First-principles data

amorphous InGaZnO4, In atom (neighbours O at 2.15, 2.18, 2.19, 2.28, 2.29 and 2.34 Å; nearest metal Ga at 3.28 Å; 4.48 Å from the defect) at an O vacancy holding two H (charge +1; as one H on metal and a hydroxyl; the missing O was bonded to 1 In and 2 Ga; nearest metals Ga at 2.0 Å, Ga at 2.2 Å, In at 2.3 Å, Zn at 2.9 Å and Zn at 3.0 Å) / r2SCAN (remark: a learned potential made the glass; it may ionize in a larger cell; this form is never the stable one in HSE06) / net s spin on the atom (in its PAW sphere) 0.005 electrons / net p spin on the atom (in its PAW sphere) 0.000 electrons / net d spin on the atom (in its PAW sphere) 0.000 electrons